{"compound": "IrCo4Cu3Al8", "space_group": "Pmm2", "system": "Li_Cu (next to 8 Al, 5 Cu and 1 Ir), 1/6 substitution", "method": "LDA", "D(E) averaged from about 0.4 eV below to about 0.4 eV above EF [states/eV per atom]": 0.414, "M_tot per cell [Bohr magnetons]": 0.044, "maximum spin magnetic moment on a single atom [Bohr magnetons]": 0.013}